compound & space group & system & theory & remark & result \\
\hline
MoSSe & P-6m2 & +3.6% shear strain between [1-100] and [11-20] & DFT (LDA) & - & energy relative to the unstrained cell 6.198 meV/atom; shear stress 2.982 GPa \\
lanthanum aluminum carbide (La$_3$AlC) & Pm$\bar{3}$m & +3% biaxial (001) strain at constant perpendicular cell length & PET-MAD-S 1.6 (machine-learned potential) & - & energy relative to the unstrained cell 23.29 meV/atom; mean in-plane stress, positive in tension 4.144 GPa \\
Cs$_2$FCl & R$\bar{3}$m & +2.4% biaxial (0001) strain at constant perpendicular cell length & DFT (PBEsol) & - & energy relative to the unstrained cell 4.364 meV/atom; mean in-plane stress, positive in tension 0.867 GPa \\
D019 Ti$_3$Ga & P6$_3$/mmc & -0.75% uniaxial strain parallel to [11$\bar{2}$0] & AM05 & - & energy relative to the unstrained cell 0.278 meV/atom; uniaxial stress, positive in tension -0.892 GPa \\
strontium magnesium niobate (Sr$_3$MgNb$_2$O$_9$) & P$\bar{3}$m1 & +1% axial strain along [11$\bar{2}$0] at fixed cross-section & RPBE & doubtful: it includes the strain energy of another functional's geometry & energy relative to the unstrained cell -4.027 meV/atom \\
LuGaO3 & P63/mmc & +1% biaxial strain in the (0001) plane & DFT (PBEsol) & - & energy relative to the unstrained cell 1.505 meV/atom; mean in-plane stress, positive in tension 2.228 GPa \\
ordered Ba$_{0.5}$Sr$_{0.5}$TiO$_3$ & I4mm & +2.4% biaxial (001) strain at constant perpendicular cell length & DFT (PBEsol) & - & energy relative to the unstrained cell 16.78 meV/atom; mean in-plane stress, positive in tension 8.950 GPa \\
ordered Sn$_{0.5}$Ge$_{0.5}$ & C2/m & biaxially strained by +3% in the (010) plane & PET-OMat-S (machine-learned potential) & - & energy relative to the unstrained cell 10.87 meV/atom; mean in-plane stress, positive in tension 2.007 GPa \\
Ga3AlP4 & Amm2 & +1.5% biaxial strain in the (001) plane, other dimensions held & DFT (PBEsol) & - & energy relative to the unstrained cell 4.986 meV/atom; mean in-plane stress, positive in tension 2.718 GPa \\
titanium platinum selenide (TiPt$_3$Se$_8$) & C2/m & biaxially strained by -2.4% in the (100) plane & r2SCAN+D3(BJ) & - & energy relative to the unstrained cell 9.902 meV/atom; mean in-plane stress, positive in tension -3.248 GPa \\
IGZO (InGaZnO$_4$) & R3m & +1.5% biaxial (0001) strain at constant perpendicular cell length & PET-OMAD-S+D3(BJ) (machine-learned potential) & - & energy relative to the unstrained cell 6.209 meV/atom; mean in-plane stress, positive in tension 5.517 GPa \\
chromium tungsten nitride (CrWN$_2$) & Pmm2 & +2% uniaxial strain parallel to [010] & MACE-MPA-0 (machine-learned potential) & - & energy relative to the unstrained cell 5.183 meV/atom; uniaxial stress, positive in tension 9.180 GPa \\